Calculated properties

## BaScGaTe₄ [P4̄2m]
MACE-MPA-0 (machine-learned potential) results
incompressibility: 20 GPa